DFT results

clean Cu(110), inhibitor layer of butanethiol (bound by BuSH → C4H9S* + ½ H2), 1.08 nm² supercell
functional: rev-vdW-DF2//r²SCAN+rVV10
remark: r2SCAN+rVV10 missed its lab check on layers' densities and losses
stepwise reaction energy per added molecule for a coverage increase from 5.6 to 6.5 molecules/nm²: 0.17 eV

bare monoclinic HfO2(001) substrate, ordered monolayer of the phosphonic acid C2H7O3P (R-PO(OH)2 → RPO3H* + H*, R = ethyl, H* on a surface anion)
functional: r²SCAN+rVV10 on rev-vdW-DF2 geometries
remark: not checked against measurements; a small difference, which magnifies errors; at one density or more, protons moved, so the layer isn't quite the equation's product; at one density or more, includes a rearrangement of the surface
differential reaction energy per molecule from 2.53 to 3.79 molecules/nm² (negative = favorable): -2.8 eV

clean W(110), ordered monolayer of the phosphonic acid C4H11O3P (R-PO(OH)2 → RPO3* + H2, R = butyl)
functional: r²SCAN+rVV10 on rev-vdW-DF2 geometries
remark: not checked against measurements; a small difference, which magnifies errors
differential reaction energy per molecule from 3.54 to 4.04 molecules/nm² (negative = favorable): -4.1 eV
differential reaction energy per molecule from 4.04 to 4.72 molecules/nm² (negative = favorable): -3.9 eV

amorphous SiO2 with 4.1 OH per nm², inhibitor layer of CF3C2H4SH (bound by CF3C2H4SH + OH* → C3H4SF3* + H2O), 1.45 nm² cell
functional: optB88-vdW//r²SCAN+rVV10
remark: r2SCAN+rVV10 missed its lab check on layers' densities and losses; one patch of a glass that a learned potential made; the slab has a lower form; this layer may not form
stepwise reaction energy per added molecule for a coverage increase from 0 to 0.7 molecules/nm²: 0.10 eV
stepwise reaction energy per added molecule for a coverage increase from 0.7 to 1.4 molecules/nm²: 0.27 eV
stepwise reaction energy per added molecule for a coverage increase from 1.4 to 2.1 molecules/nm²: 0.20 eV
stepwise reaction energy per added molecule for a coverage increase from 2.1 to 2.8 molecules/nm²: 0.25 eV

bare α-Al2O3(0001), ordered monolayer of the thiol C11H25NS (R-SH → RS* + H*, R = 11-aminoundecyl, H* on a surface anion)
functional: r²SCAN+rVV10 on rev-vdW-DF2 geometries
remark: not checked against measurements; a small difference, which magnifies errors
differential reaction energy per molecule from 2.56 to 3.41 molecules/nm² (negative = favorable): -2.5 eV
differential reaction energy per molecule from 3.41 to 5.11 molecules/nm² (negative = favorable): -2.4 eV

clean Mo(110), inhibitor layer of acetylacetone (enol) (bound by Hacac → C5H7O2* + ½ H2), 1.54 nm² supercell
functional: rev-vdW-DF2//r²SCAN+rVV10
remark: r2SCAN+rVV10 missed its lab check on layers' densities and losses; this form may be reached only by further steps
stepwise reaction energy per added molecule for a coverage increase from 0 to 0.7 molecules/nm²: -3.01 eV
stepwise reaction energy per added molecule for a coverage increase from 0.7 to 1.3 molecules/nm²: -3.02 eV
stepwise reaction energy per added molecule for a coverage increase from 1.3 to 2 molecules/nm²: -2.99 eV
stepwise reaction energy per added molecule for a coverage increase from 2 to 2.6 molecules/nm²: -2.30 eV
stepwise reaction energy per added molecule for a coverage increase from 2.6 to 3.3 molecules/nm²: -1.09 eV
stepwise reaction energy per added molecule for a coverage increase from 3.3 to 3.9 molecules/nm²: 0.10 eV

TiN(100) (clean surface), inhibitor layer of acetylacetone (enol) (bound by Hacac → C5H7O2* + ½ H2), 1.78 nm² supercell
functional: r²SCAN+rVV10
remark: this method missed its lab check on layers' densities and losses; its electronic state is in doubt
stepwise reaction energy per added molecule for a coverage increase from 3.4 to 3.9 molecules/nm²: -0.14 eV